Calculated properties

AlHg2CuS4 [I-4] by DFT-HSE06 -> calculated smallest direct gap 1.405 eV, hole mass (harmonic mean over directions) 0.413 m_e
TiSiC2 [R3m], -0.5% uniaxial strain along [0001] by WC -> calculated smallest direct gap 1.356 eV
Sr3AsBr3 [Pm-3m] by DFT-r2SCAN -> calculated smallest direct gap 1.858 eV
strontium carbonate [Imm2] by DFT-HSE06 -> calculated smallest direct gap 6.660 eV